Crystal & Space group & Functional & N(E) within ~0.2 eV of E$_{F}$ [states/eV per atom] & Average electron speed at the Fermi level [10⁵ m/s] & Spin polarization around the Fermi energy [%] & Largest atomic spin magnetic moment [Bohr magnetons] & measured \\
\hline
MnAl intermetallic & #123 & DFT (LDA) & 0.604 & 4.394 & -38.82 & 2.152 & MnAl (τ, P4/mmm): ordered moment = 1.94 μB (for Mn) \\